Calculated properties

adsorbate-free Ir(111), surface Ir atom (bonded to 9 Ir, and to P of the adsorbate; 0.1 Å above the adsorbate-free surface's top heavy atom) beside intact adsorbed PH3, coverage 0.98 per nm² by r2SCAN ΔSCF on r2SCAN+rVV10 geometries (remark: its lab check passed, but had no case like this; at best metastable, as a reacted form is lower) → Ir 4f7/2 core-level binding energy relative to EF (calibrated against one experimental peak) 60.73 eV, ΔEB(Ir 4f7/2) relative to the substrate line -0.08 eV, initial-state term of ΔEB(Ir 4f7/2) relative to the substrate line -0.34 eV, final-state contribution to the Ir 4f7/2 core-level shift relative to the substrate peak 0.26 eV
otherwise H-terminated Si(001)-2×1, band of the symmetric C-H stretch of CH3 bonded to Ge (one mode per cell) at the reacting site after the step SiH3CH3(g) → SiH3* + CH3* (at the two atoms of one dimer (bare Ge and bare Ge)), 2.4 nm² cell by rev-vdW-DF2 (remark: the product may have lower forms) → vibrational frequency in the harmonic approximation 2942 1/cm
the gas-phase dissociation IrH(PF3)2⁺ → Ir(PF3)2⁺ + H by ωB97M-V//ωB97X-D3(BJ) (remark: not checked against measurements) → dissociation energy at 0 K 2.91 eV
amorphous SiO2 with an OH coverage of 4.1 nm⁻², etch step (*O)3SiF + HF(g) → (*O)2SiF2 + *OH (HF breaking the Si-O back bond, with a neighbouring group of the surface as the proton's relay), at a site where one Si atom starts bonded to F at 1.58, O at 1.60, O at 1.61, O at 1.63 Å, 1.45 nm² cell by r2SCAN+rVV10 (remark: one patch of a glass that a learned potential made; one site of one small amorphous model; the reference surface relaxed to a lower form; the surface is metastable, as it has a lower form) → silicon-fluorine distance in the transition-state geometry, for the bond that forms 1.73 Å, O-H distance at the transition state (a bond that the reaction forms, shorter of two) 0.99 Å, O-H distance at the transition state (a bond that the reaction forms, longer of two) 1.31 Å, interatomic F-H distance in the activated complex (bond cleaved by the reaction) 1.67 Å, interatomic O-H distance in the activated complex (bond cleaved by the reaction) 1.16 Å, interatomic Si-O distance in the activated complex (bond cleaved by the reaction) 1.82 Å
bare MgO(100), surface Mg atom (bonded to 5 O; 2.2 Å below the adsorbate-free surface's top heavy atom) beside intact adsorbed Si2Cl6, coverage 0.71 per nm² by r2SCAN ΔSCF on r2SCAN+rVV10 geometries (remark: its lab check passed, but had no case like this; its calibration, in a metal, may not carry over; a bond of the surface opens) → Mg 2p3/2 core ionization energy (relative to the vacuum level of the surface with no adsorbate, calibrated using one experimental peak) 53.61 eV
the aqueous cleavage of the Si-Ge bond of Si(GeH3)(OH)2-GeH3 (a cluster model of SiGe) by acid hydrolysis with H3O⁺, 3 further explicit waters, etchant at 1 mol/L, direct path with no adduct by ωB97M-V/SMD//B3LYP-D4 (remark: this method missed its lab check; probably too high, as the hydronium must stay beside the bond; ωB97M-V's barriers for Ge and SiGe are far above those from measured etch rates) → activation free energy at 25 °C (largest rise from the reactants or any earlier minimum) 123.9 kJ/mol, lg(k/s⁻¹) per bond from Eyring theory at 25 °C and c(etchant) = 1 mol/L -8.9, log k2 (Eyring, per bond, k2 in M⁻¹ s⁻¹, 25 °C, infinite dilution) -8.9
Ga-O bond cleavage by H3PO4 in aqueous solution in Ga(OH)2(H2O)-OZn(OH)(H2O)2 (a cluster model for In, Ga, Zn or Sn oxides such as IGZO or ITO), 3 further explicit waters, etchant at 1 mol/L, a path on which the metal first binds the new group by ωB97M-V/SMD//B3LYP-D4 (remark: this method missed its lab check; the change with temperature is unreliable; the metal has fewer neighbors than in many solids, so may react far more easily than its film; the metal may hold too few waters; ωB97M-V's barriers on metals are below measured ones; forms with a further bridge, which can be much lower, were left out) → activation free energy at 80 °C (largest rise from the reactants or any earlier minimum) 45.4 kJ/mol, lg(k/s⁻¹) per bond from Eyring theory at 80 °C and c(etchant) = 1 mol/L 6.1, activation free energy at 160 °C (largest rise from the reactants or any earlier minimum) 46.0 kJ/mol, lg(k/s⁻¹) per bond from Eyring theory at 160 °C and c(etchant) = 1 mol/L 7.4
conversion of adsorbed CH3C(O)NCH2 and adsorbed oxygen into adsorbed CH3C(O)NCH and adsorbed OH on Ru(10-15) by r2SCAN+rVV10//rev-vdW-DF2 (remark: not checked against measurements) → energy of reaction with all species adsorbed separately 0.40 eV
monoclinic (P21/c) HfO2 with Gd on 12.5% of the cation sites, Ce on 6.25% of the cation sites and compensating vacancies on 3.12% of the O sites, stress-free, one quasi-random Hf26Gd4Ce2O62 cell by r2SCAN+rVV10 (remark: not checked against measurements) → bulk modulus (Voigt–Reuss–Hill average) 191 GPa, shear modulus G (VRH) 84 GPa
the reaction AlHCl2* → AlHCl* + Cl* on Al/Ni-terminated NiAl(110) by harmonic transition-state theory on RPBE//rev-vdW-DF2 (remark: no saddle was found on the path) → lg(k_fwd/s⁻¹) at 200 °C 7.5, lg(k_fwd/s⁻¹) at 300 °C 8.7, lg(k_fwd/s⁻¹) at 400 °C 9.5, log10 of the site-normalized backward rate constant in s⁻¹ at unit coverages, 300 °C 12.9, log10 of the reactive sticking coefficient at 300 °C 0.0
pseudomorphic Os on bare θ-TaN(0001), ending in Ta, 2 monolayers by r2SCAN+rVV10 (remark: the slab's magnetism may be an artefact) → Φ 4.88 eV, closest film–substrate contact to Ta, first film layer 2.83 Å, Bader charge per atom in the first layer -0.37 e, absolute Hirshfeld spin moment per atom of the top layer 0.00 μB, surface-layer d-band centre with respect to the Fermi level -1.54 eV
hydrogen-terminated Si(001)-2×1 surface with an in-plane strain of −3.0%, neutral Sb atom on Si's site, 2.22 nm² cell by r2SCAN+rVV10 (remark: a state is metallic, and so sensitive to the k-mesh) → mean length of the Sb atom's bonds to the host (in the sixth atomic layer) 2.53 Å, mean length of the Sb atom's bonds to the host (in the ninth atomic layer) 2.53 Å
Co(CO)(NO)⁻ formation through loss of neutral N2 in DEA to gaseous Co(CO)(NO)(N2) by PBE0-D3(BJ)//ωB97X-D3(BJ) (remark: not checked against measurements) → 0 K thermochemical limit for the reaction -0.88 eV
indium gallium zinc oxide (P2/m), vacancy-vacancy pair (V_O–V_Zn), with its cations ordered, in its lowest form at each charge by DD-r2SCAN (remark: not checked against measurements) → charge-state transition level (+2/+1) referenced to the VBM 1.14 eV, pressure derivative of the (+2/+1) level position above the valence-band maximum -7 meV/GPa, pressure dependence of the (+2/+1) level depth below EC, d(EC − ET)/dP 30 meV/GPa
MoFCl2⁺ + Cl dissociation pathway of isolated MoFCl3⁺ by ωB97M-V//ωB97X-D3(BJ) (remark: not checked against measurements) → dissociation energy at 0 K 3.36 eV
H-covered Si(001)-2×1, reaction SnCl2(g) + H* → SnHCl2* (insertion in a surface bond) at a surface Ge atom next to Ge, 2.36 nm² cell by transition-state theory on RPBE//r2SCAN+rVV10 (remark: not checked against measurements) → log10(r/s⁻¹) per free site from the gas at 1 Torr and 400 °C -10.5, log10(r/s⁻¹) per free site from the gas at 1 Torr and 600 °C -7.7, log10(r/s⁻¹) per free site from the gas at 1 Torr and 800 °C -5.9, log10(r/s⁻¹) per free site from the gas at 1 Torr and 1000 °C -4.6
CHCCH(ads) on PtSi(011) (b < a < c setting) with outermost Si layer by r2SCAN+rVV10//rev-vdW-DF2 (remark: the same calculation in rev-vdW-DF2 missed its lab check) → ΔE_form (ref. CH4(g) and H2(g)) 4.08 eV
gaseous ZrCpBr2, name: dibromo(cyclopentadienyl)zirconium by ωB97X-D3(BJ) → zero-point vibrational energy (ZPVE) 2.360 eV
an isolated pair of neutral Nb and Xe atoms, lowest electronic state found, classical scattering by the repulsive part of the potential, by centre-of-mass energy by scalar-relativistic CCSD(T) (remark: not checked against measurements) → σMT(E = 100 eV) 5.89 Å², σMT(E = 300 eV) 3.64 Å², σMT(E = 1000 eV) 1.95 Å², σMT(E = 3000 eV) 1.04 Å²
Ru(EtCp)2 adsorbed on bare InP(110), coverage 0.68 per nm², intact by rev-vdW-DF2//r2SCAN+rVV10 (remark: the same calculation in r2SCAN+rVV10 missed its lab check) → ΔE_ads (negative means binding) -0.83 eV
monoclinic hafnium dioxide, Hf-site P (P_Hf), charge 0, spin 1/2, about C1 symmetry, nucleus: O with 3 Hf at 2.08 to 2.14 Å, 2.8 Å from the atom with the most spin by PBEsol on HSE06 geometries (remark: this charge is never the stable one) → a_iso(¹⁷O) -22.7 MHz, A_dip(¹⁷O) (A∥ = A_iso + 2A_dip) -7.65 MHz, ¹⁷O quadrupolar coupling constant CQ 0.55 MHz, net unpaired spin inside the atomic Voronoi polyhedron 0.056 electrons
gaseous FeBr(CO)4, name: bromotetracarbonyliron by binary-encounter-Bethe (BEB) theory on Hartree-Fock orbitals with an ωB97M-V threshold (remark: not checked against measurements; Hartree-Fock's electronic state may differ from DFT's) → maximum total EI cross section 16.0 Å², energy of the electron-impact ionisation cross-section maximum 92 eV
Mg/Ta co-substituted wurtzite AlN with cation-site fractions of 4.17% Mg and 2.08% Ta, stress-free, one quasi-random Al45Mg2TaN48 cell, uniform polarization reversal through the layered hexagonal structure by LDA (remark: the same calculation in r2SCAN+rVV10 missed its lab check; real films switch at far lower fields) → homogeneous-switching coercive field from the path's steepest slope, forward 24.0 MV/cm, intrinsic Ec from the steepest slope of the path (backward) 24.0 MV/cm
a-In–Ga–Zn–O with cation ratio In:Ga:Zn = 5:1:6, O atom (neighbours Zn at 1.93 Å (which has 4 O), In at 2.07 Å (5 O), In at 2.12 Å (5 O)), defect-free, quenched sample 4 by HSE06 ΔSCF on r2SCAN geometries (remark: not checked against measurements; a learned potential made the glass) → O 1s XPS binding energy shift vs. the mean over O atoms in the defect-free film -0.14 eV
β-Si3N4(0001) precovered with 6.0 F/nm² and 6.0 NH/nm², with 4.0 N/nm² each then replaced by 3 F, reaction N(surface) + 3 HF(g) → 3 F(surface) + NH3(g), 1.50 nm² cell by rev-vdW-DF2//r2SCAN+rVV10 (remark: not checked against measurements; a rebuilt layer, which a real surface needn't reach) → average ΔE of reaction over the coverage range from zero to the present coverage -2.71 eV, average reaction energy from 2.7 per nm² to this coverage -4.05 eV
alpha-aluminium oxide, N-vacancy pair (N_O–V_O), charge +2, spin 1/2, about C1 symmetry, nucleus: O with 4 Al at 1.86 to 2.03 Å, 2.5 Å from the atom with the most spin by HSE06 → spin-up minus spin-down p occupation in the atom's PAW sphere 0.022 electrons
nitrided SiO2 on the polar faces of 4H-SiC, O atom (bonded to 2 Si at 1.63 to 1.64 Å with an angle of 115°; 5.7 Å into the amorphous SiO2 from the interface at the C face (000-1) of 4H-SiC) in a stack by PBEsol ΔSCF on HSE06 geometries (remark: atoms' shifts narrowly missed their lab check; one small model of the interface) → O 1s CLS vs. mean BE inside a-SiO2 -0.07 eV, initial-state O 1s CLS (vs. a-SiO2 interior average) -0.07 eV, screening contribution to the O 1s binding energy shift relative to the average in the amorphous SiO2 interior 0.00 eV
oxygen vacancy with incorporated sulfur near the interface between amorphous HfO2 and the amorphous InGaZn4O7 beneath it, 0.2 Å into the amorphous HfO2 from interface 1 by HSE06 (remark: one site in one model) → total spin magnetisation in charge state +2 0.00 μB, nearest-neighbor distance of the S atom, to O, charge state +2 1.672 Å, IAO charge of the S atom, charge state +2 -0.02 e
clean C54-TiSi2(001) slab, C atom (in C12H29N3Ta; bonded to N and 3 C) of reacted Ta(NtBu)(NEt2)3 (split into C12H29N3Ta (on Si and Ti) and C4H10N (on Si and Ti)), coverage 0.64 per nm² by r2SCAN on r2SCAN+rVV10 geometries (remark: the thin slab distorts; the surface is metastable, as it has a lower form; other products may be lower) → initial-state Bader charge of C (no core hole) 0.50 e, Bader charge on core-ionised C, counting the hole's positive charge -0.63 e, Bader electron gain ΔN of the adsorbate in response to core ionization (overestimates the transferred charge) 0.60
aluminium nitride (P6_3mc), recoiling N atom, wurtzite structure, bonded to 4 Al, 192-atom cell at 0 K, kicked about 3° off [000-1], 3° from pointing at a bonded neighbour, on a line that passes 0.1 Å from the Al atom 1.9 Å ahead by r2SCAN molecular dynamics → maximum displacement of the primary knock-on atom after a recoil of 35.7 eV 1.46 Å, maximum displacement of the primary knock-on atom after a recoil of 42.8 eV 1.52 Å, maximum displacement of the primary knock-on atom after a recoil of 51.4 eV 1.57 Å, maximum displacement of the primary knock-on atom after a recoil of 61.6 eV 1.63 Å, maximum displacement of the primary knock-on atom after a recoil of 74 eV 1.70 Å, maximum displacement of the primary knock-on atom after a recoil of 88.7 eV 1.84 Å
saddle point for the gas-phase SiH2Cl2 + HN(CH3)2 → SiH2ClN(CH3)2 + HCl protonolysis reaction, singlet path by ωB97X-D3(BJ) → interatomic distance R(H-Cl) of the incipient bond 1.58 Å, Mayer bond order of the incipient H···Cl bond 0.60
an isolated pair of neutral H and Br atoms, lowest electronic state found, head-on collision, by centre-of-mass energy by scalar-relativistic MP2 (remark: not checked against measurements) → internuclear separation at closest approach for E = 1 eV 0.995 Å, internuclear separation at closest approach for E = 3 eV 0.946 Å, internuclear separation at closest approach for E = 10 eV 0.835 Å, internuclear separation at closest approach for E = 30 eV 0.677 Å, internuclear separation at closest approach for E = 100 eV 0.4679 Å, internuclear separation at closest approach for E = 300 eV 0.2978 Å